Simulation summary

crystal & symmetry & system & theory & result \\
\hline
Y$_{4}$Zn$_{2}$Al & R$\bar{3}$m & in the Ca$_{4}$Zn$_{2}$Al lattice & GGA-PBEsol & D(E) averaged from about 0.2 eV below to about 0.2 eV above E$_{F}$ 1.236 states/eV per atom \\
Zr2FeAs2 & P63/mmc & - & GGA-PBEsol & theoretical bandgap energy 0.00 eV \\
Ni$_{5}$Al$_{6}$ & Immm & - & HSE12s & mean atomic volume 12.4 Å³/atom \\
CaPbC2O6 & R-3 & - & HSE06+BSE & exciton binding energy (lowest direct state) 1.573 eV; energy of the first bright exciton 4.833 eV; energy at which optical absorption first reaches 10 per micrometre 4.619 eV; optical reflectivity at a wavelength of 589 nm 10.48 %; real part of the complex refractive index at 589 nm 1.958 \\